DFT results

Ba2SnGe (space group Amm2)
functional: PBEsol+D3(BJ)
average DOS within approximately ±0.2 eV of the Fermi level: 0.390 states/eV per atom
mean magnitude of the group velocity on the Fermi surface: 3.111 10⁵ m/s

HfPdSi (space group P-62m), (10-10) surface, 7.6 Å film
functional: rev-vdW-DF2
average DOS within approximately ±0.2 eV of the Fermi level: 0.493 states/eV per atom

PtCu3 (space group Pm-3m)
functional: LDA
remark: doubtful
average DOS within approximately ±0.2 eV of the Fermi level: 0.488 states/eV per atom

Hf2Zn2Ga(110) slab (space group Cmmm), 4.0 Å film
functional: mTASK
average DOS within approximately ±0.2 eV of the Fermi level: 0.427 states/eV per atom

PdAu2Cu2Zn2 (space group C2/m), (001) surface, 18.8 Å film
functional: HSE06
average DOS within approximately ±0.2 eV of the Fermi level: 0.214 states/eV per atom

Sc2Pt2Ga3Al (space group Cm)
functional: optB88-vdW
average DOS within approximately ±0.2 eV of the Fermi level: 0.391 states/eV per atom

Pd2Te3, (10-10)-oriented film, about 11 Å thick
functional: HSE06
remark: doubtful
average DOS within approximately ±0.2 eV of the Fermi level: 0.218 states/eV per atom

Ti2RuNi2Al5(101) slab (space group P4/mmm), 11.4 Å film
functional: HISS
average DOS within approximately ±0.2 eV of the Fermi level: 0.350 states/eV per atom

YScPd4Sn2 (space group R-3m)
functional: OFR2
average DOS within approximately ±0.2 eV of the Fermi level: 0.491 states/eV per atom

Rh2CoAl(110) slab (space group Fm-3m), 4.2 Å film
functional: r2SCAN
average DOS within approximately ±0.2 eV of the Fermi level: 0.650 states/eV per atom
spin polarisation near the Fermi level: -52.27 %
largest single-site spin moment (m_max): 2.275 μ_B

RhSb, (001) film, about 10 Å thick
functional: LDA
remark: doubtful
average DOS within approximately ±0.2 eV of the Fermi level: 0.439 states/eV per atom

Ag3Cu (space group R-3m)
functional: vdW-DF-cx
average DOS within approximately ±0.2 eV of the Fermi level: 0.270 states/eV per atom